First-principles data

* GeSb2Se4, freestanding sheet: GGA-PBEsol (remark: doubtful) valence band maximum below the vacuum level 5.55 eV
* MgSr2B2S6 (1 0 0) [C2/m, No. 12], slab thickness = 9.7 Å: HSE06@PBE valence band maximum below the vacuum level 5.11 eV
* hexagonal K3Sb (0001), slab thickness = 5.3 Å: HSE06@PBE valence band maximum below the vacuum level 2.63 eV; vs experimental value: K3Sb (phase not stated): ionisation energy = 2.6 eV (film, photoelectric threshold energy, photoemission threshold)
* Zn4CdMgO6 (0 1 0) [Cm, No. 8], slab thickness = 5.0 Å: GGA-PBE valence band maximum below the vacuum level 6.38 eV